{"formula": "CHNH* dissociation to HCN* + H* over Si-terminated TiSi(210) (lattice constants b < c < a)", "xc": "harmonic transition-state theory on rev-vdW-DF2", "remark": "this method missed its lab check on barriers", "log10 of the forward rate constant in s⁻¹ (200 °C)": 2.0, "log10 of the forward rate constant in s⁻¹ (300 °C)": 4.0, "log10 of the forward rate constant in s⁻¹ (400 °C)": 5.4, "log10 of the backward rate constant in s⁻¹ (300 °C, per site at unit coverages)": 3.1}
{"formula": "an extra Zn atom in amorphous Si3N4", "case": "charge +2, Fermi level at mid-gap, mean over cells' lowest sites", "xc": "DD-PBE0 on r²SCAN geometries", "remark": "not checked against measurements; a learned potential made the glass; the guest binds to a flaw of the glass in some cells", "solution energy (against a free Zn atom) [eV]": -0.03}
{"formula": "amorphous multicomponent oxide with In, Ga and Zn cations in a mole ratio of 1:4:1", "case": "O atom (bonded to 2 Ga and 1 Zn; 3.49 Å from the defect) at interstitial H (charge -1; as a hydroxyl; nearest metals Ga at 2.4 Å, Zn at 2.6 Å, In at 2.8 Å, In at 2.9 Å and Ga at 3.2 Å)", "xc": "LAK on r²SCAN geometries", "remark": "such values missed their lab check; a learned potential made the glass; metals trap two of the electrons, and in HSE06 such forms are almost never as stable as charge +1", "quadrupole coupling C_Q of ¹⁷O [MHz]": 5.98}
{"formula": "Ru(CO)₅ adsorbed on CsCl-type RuSi(110) with Ru/Si termination", "xc": "rev-vdW-DF2", "zero-point energy change on adsorption [eV]": 0.01, "net Bader charge on the adsorbate [e]": -0.43, "work function change on adsorption (one adsorbate per 1.7 nm²) [eV]": 0.21, "highest harmonic wavenumber of the adsorbate [cm-1]": 2056}
{"formula": "CH₂CO* dissociation to CH₂C* + O* at the (111) surface of platinum", "xc": "rev-vdW-DF2", "C-O distance in the transition state (breaking bond) [Å]": 1.92, "magnitude of the transition state's imaginary frequency (rigid slab) [cm-1]": 436, "net Bader charge on the adsorbate in the transition state [e]": -0.60, "zero-point correction to the forward barrier [eV]": -0.06}
{"formula": "zinc-blende GaP", "case": "Ge substitutional on Ga (Ge_{Ga}), q = +1, defect density 1×10²⁰ cm⁻³, RTA at 300 K, without phonon-carrier scattering", "xc": "PBEsol (partly with r²SCAN force constants) + T-matrix and Boltzmann transport", "remark": "the same calculation in r2SCAN missed its lab check on dopants that give free carriers; the defect's scattering is probably a little low", "phonon frequency (below which 50% of the heat is carried) [THz]": 1.9, "phonon mean free path (below which 50% of the heat is carried) [nm]": 740}
{"formula": "bare W(110)", "case": "ordered monolayer of the sulfonic acid C10H5F17O3S (R-SO3H → RSO3* + ½ H2, R = 1H,1H,2H,2H-perfluorodecyl), 3.54 molecules per nm², 1 per cell", "xc": "rev-vdW-DF2", "remark": "not checked against measurements", "reaction energy per molecule (from the uncoated surface and the gas, negative if favourable) [eV]": -3.03, "reaction energy per area (from the uncoated surface and the gas, negative if favourable) [eV/nm²]": -10.7, "work function of the uncoated surface [eV]": 5.07}
{"formula": "wurtzite AlN with Mg on 16.7% of the cation sites and Hf on 16.7% of the cation sites", "case": "stress-free, one quasi-random Al32Mg8Hf8N48 cell, single domain", "xc": "DFT-PBEsol", "remark": "not checked against measurements", "piezoelectric constant e33 [C/m²]": 2.45, "piezoelectric constant e31 [C/m²]": -0.70, "piezoelectric constant e15 [C/m²]": -0.30, "piezoelectric constant e31,f of a clamped film [C/m²]": -2.10}
{"formula": "a 4-atom Rh cluster on β-Si3N4(10-10) with 4.5 NH2 and 4.5 NH per nm²", "case": "lowest form found, unreacted with the surface", "xc": "r²SCAN+rVV10", "remark": "this method missed its lab check; an atom lies within the surface; may include a change of the surface itself; the program warned about an electronic state", "energy to detach one atom as an isolated adatom [eV]": 2.33}
{"formula": "4H phase of RbTaO₃", "case": "at zero stress", "xc": "DFT-PBEsol", "remark": "not checked against measurements; the 4H hexagonal cell's phonons weren't tested", "energy relative to the perovskite phase [meV per formula unit]": 263.7}
{"formula": "marcasite-type CoAs₂", "case": "after r2SCAN structural relaxation, unit cell with c < a < b", "xc": "r²SCAN + SOC + Boltzmann transport with a constant mean free path", "remark": "the same calculation in r2SCAN missed its lab check; so anisotropic that a polycrystal's value can lie far from the mean", "apparent carrier density from the size of the mean Hall coefficient at 295 K [×10²² cm⁻³]": 15.4, "Hall mobility at 295 K per nm of mean free path [cm²/(V s)]": 0.174}
{"formula": "gas-phase dissociation Mo(PhEt)(CO)2⁺ → Mo(PhEt)(CO) + CO⁺", "case": "PhEt: ethylbenzene", "xc": "ωB97M-V//ωB97X-D3(BJ)", "remark": "not checked against measurements", "dissociation energy at 0 K [eV]": 9.61}
{"formula": "SiI₃ adsorbed on the silicon-terminated (112) face of tetragonal MoSi₂ already carrying 7.3 silicon adatoms per square nanometer", "case": "simulation cell of 1.24 nm² in the surface plane", "xc": "rev-vdW-DF2", "remark": "the surface itself rearranges; the layer rearranges into a lower form than its reference; the search may have missed a lower arrangement of the layer", "net Bader charge on the adsorbate [e]": -0.27, "work function change on adsorption [eV]": 0.13, "highest harmonic wavenumber of the adsorbate [cm-1]": 372}
{"formula": "gas-phase reaction WO2Cl → WOCl + O", "xc": "ωB97M-V//PBE0-D3(BJ)", "remark": "not checked against measurements", "reaction enthalpy at 298 K [kJ/mol]": 667.5}
{"formula": "wurtzite ZnO", "case": "Mo substitutional on Zn (Mo_{Zn}), q = +4, defect density 1×10²⁰ cm⁻³, RTA at 300 K, without phonon-carrier scattering", "xc": "PBEsol (partly with r²SCAN force constants) + T-matrix and Boltzmann transport", "remark": "the same calculation in r2SCAN missed its lab check on dopants that give free carriers; the defect's scattering is probably a little low; the change in the bonds probably reaches beyond the atoms calculated; rough, as a distortion around the defect is nearly unstable", "phonon frequency (below which 50% of the heat is carried) [THz]": 1.6, "phonon mean free path (below which 50% of the heat is carried) [nm]": 29}
{"formula": "an N vacancy near the interface of SiO2 on Si3N4", "case": "3.1 Å into the amorphous Si3N4 from interface 1, at a site bonded to 3 Si, Fermi level at the VBM of amorphous Si3N4, against N2 molecules", "xc": "DFT-HSE06", "remark": "one site in one model; a nearby site is lower; a lower state of another sort isn't counted; not checked against measurements", "formation energy (charge -2) [eV]": 10.55}